## an O vacancy in amorphous Ga-Zn oxide (Ga:Zn = 2:1), mean over O sites bonded to 3 Ga
r2SCAN results
remark: a learned potential made the glass; not checked against measurements
ΔE_site relative to the average oxygen site (charge +2): 0.12 eV

## diamond-cubic Ge, V_Ge-V_Ge pair, at the measured lattice, charge -2, spin 1, about C2h symmetry, nucleus: Ge with 4 Ge at 2.45 to 2.46 Å, 6.71 Å from the atom with the most spin, mean of 2 alike
HSE06 results
remark: the ground state is unsure; probably depends on the cell's size
net unpaired spin inside the atomic Voronoi polyhedron: 0.013 electrons
Ns↑ − Ns↓ in the atom's PAW sphere: 0.003 electrons
Np↑ − Np↓ in the atom's PAW sphere: 0.005 electrons

## product complex (PC) for the ligand exchange Al(CH₃)₃(g) + AlH₃(g) → AlH(CH₃)₂(g) + AlH₂(CH₃)(g), singlet state
PW6B95-D3(BJ)//ωB97X-D3(BJ) results
remark: not checked against measurements
H_rel (298 K, separated reactants as zero): -151.6 kJ/mol

## gaseous Fe(dmap)3, dmap: 1-dimethylamino-2-propoxo
PBE0-D3(BJ) results
μ: 0.91 D
E_HOMO: -6.07 eV
calculated E_LUMO − E_HOMO: 4.74 eV
ZPVE: 1359.7 kJ/mol
standard molar entropy S°_m(298 K): 752 J/(mol K)
harmonic wavenumber of the most intense infrared absorption: 3002 1/cm

## transition state of the gas-phase oxidative addition Rh(EtCp) + H2 → RhH2(EtCp), triplet PES, step 2/2
ωB97X-D3(BJ) results
length of the hydrogen–hydrogen bond that breaks during the reaction: 2.04 Å
Mayer bond order of the H-H bond cleaved in the reaction: 0.05
Rh-H distance, shorter of the reaction's new bonds: 1.56 Å
Rh-H Mayer index, shorter of the reaction's new bonds: 0.93
bond distance d_Rh–H of the longer bond created by the reaction: 1.60 Å
rhodium–hydrogen Mayer bond order for the longer bond formed during the reaction: 0.91

## a Ga dangling bond (backed by three N) with added H near the interface of Al2O3 on Al0.25Ga0.75N(0001), 0.8 Å into the Al0.25Ga0.75N from interface 1, the Ga face, (0001), of Al0.25Ga0.75N against Al2O3
HISS results
remark: one site in one model; a lower structure may be missing; not checked against measurements
binding energy with respect to atomic H (positive = exothermic binding), q = 0 → 0: 3.36 eV
energy released on binding a free H atom with the Fermi level in the middle of the Al₀.₂₅Ga₀.₇₅N band gap: 2.17 eV
H binding energy Eb (free-atom reference, positive if bound, EF at the Al₀.₂₅Ga₀.₇₅N CBM): 2.75 eV

## bare W(110), reaction MoOCl4 → MoOCl3* + Cl*, 1.13 nm² cell, gas at 10 Pa
transition-state theory on rev-vdW-DF2//r2SCAN+rVV10 results
remark: this method missed its lab check on sticking probabilities; an upper limit; no saddle was found
log10 of the net turnover frequency in s⁻¹ at 150 °C, neglecting competing reactions: 4.2
log10 of the net turnover frequency in s⁻¹ at 250 °C, neglecting competing reactions: 4.2
log10 of the net turnover frequency in s⁻¹ at 350 °C, neglecting competing reactions: 4.1
log10 of the net turnover frequency in s⁻¹ at 450 °C, neglecting competing reactions: 4.1

## the reaction CHOH* → COH* + H* on Al/Co-terminated CoAl(110)
RPBE//rev-vdW-DF2 results
remark: no saddle, as the path falls straight to the products; the top lies below the separated reactants or products
proposed-path barrier height above the adsorbed initial state: -0.14 eV